Calculated properties

[r2SCAN] Sn on Zn's site near the interface of amorphous Al2O3 on amorphous InGaZn4O7, 1.4 Å into the amorphous InGaZn4O7 from interface 2, at a site bonded to 4 O (remark: one site in one model; a metastable level in HSE06; the glass itself may hold the carrier; the same calculation in HSE06 missed its lab check): ε(+1/0) − E_VBM, a-InGaZn4O7 = 0.90 eV
[r2SCAN] near-interfacial O_i defect in an a-HfO2/a-InGaZn4O7 stack, on the a-InGaZn4O7 side, 0.5 Å from interface 1, bonds: 2 O at charge +2, 2 Hf and 1 Zn at charge -2 (remark: one site in one model; the glass itself may hold the carrier; includes a wider rearrangement of the stack; the defect moves or rebonds away from this site; the same calculation in HSE06 missed its lab check): ε(0/-2) − E_VBM, a-InGaZn4O7 = 0.97 eV